Simulation summary

- Sr$_{4}$Sb$_{2}$Se (Pbam, #55), (010) facet: r2SCAN+rVV10 (remark: may be polar) E$_{surf}$ 0.7 J/m²
- CaGe$_{4}$Se$_{5}$ (P1, #1), (101) facet: r2SCAN+rVV10 E$_{surf}$ 0.4 J/m²
- CdGa4As4S (R3m), (11-23) surface: r2SCAN meta-GGA (remark: may be polar) E$_{surf}$ 0.8 J/m²
- CuCdBS$_{3}$ (Cc, #9), (001) facet: r2SCAN+rVV10 E$_{surf}$ 0.5 J/m²
- (110) AuLa5Te4 surface (I4/m): r2SCAN meta-GGA E$_{surf}$ 0.6 J/m²
- monoclinic FeNbO$_{4}$ (P2/c, #13), (010) facet: r2SCAN+U E$_{surf}$ 0.9 J/m²
- KNaCu$_{6}$S$_{4}$ (P$\bar{3}$m1, #164), (0001) facet: r2SCAN+rVV10 E$_{surf}$ 0.3 J/m²
- ScHf$_{3}$S$_{6}$ (C2/m, #12), (001) facet: r2SCAN+rVV10 E$_{surf}$ 0.7 J/m²